DFT results

Crystal	Space group	Case	Method	Result
Al₂LaLuO₆	#121	under 1.5 GPa	r2SCAN+D3(BJ)	mean electron mass 0.70 m_e
Ga4PAs3	Pc	+3% biaxial strain in the (010) plane, other dimensions held	PET-OMat-S (machine-learned potential)	energy relative to the unstrained cell 18.98 meV/atom; mean in-plane stress, positive in tension 4.091 GPa